Simulation summary

formula	space group	system	functional	remark	result
zinc-blende gallium monoarsenide	#216	Zr replacing Ga	HSE06	-	r_min(Zr–As), charge state q = +1 2.57 angstrom; distance of the Zr atom from the lattice site, charge +1 0.17 angstrom
thermal TiSi ALD cycle TiI4/purge/Si3H8/purge on Si-terminated TiSi(210) (axes b < c < a)	-	doses: 10 Pa for 2 s then 100 Pa for 10 s, with 5 s purges	a mean-field microkinetic model on r2SCAN+rVV10//rev-vdW-DF2 (worse than guessing on published processes)	this model missed its lab check; some by-products' volatility is assumed; no growth of TiSi; that may be false, as this functional puts deposition too far uphill	net per-cycle Si growth at 100 °C 0.00 atoms/nm²; net per-cycle Ti growth at 100 °C 0.00 atoms/nm²; net per-cycle Si growth at 200 °C 0.00 atoms/nm²; net per-cycle Ti growth at 200 °C 0.00 atoms/nm²; net per-cycle Si growth at 300 °C 0.00 atoms/nm²; net per-cycle Ti growth at 300 °C 0.00 atoms/nm²